Computed values

Sr3Ca2Sb3 (P63/mcm)
functional: r²SCAN+rVV10
Ca quadrupolar coupling constant CQ (absolute value): 0.261 MHz
Ca NQR frequency ν_NQR (highest line): 0.056 MHz
Vzz at the Sb nucleus: -8.57 ×10²¹ V/m²
EFG asymmetry (Sb): 0.16
Sb quadrupolar coupling constant CQ (absolute value): 113 MHz
Sb NQR frequency ν_NQR (highest line): 33.6 MHz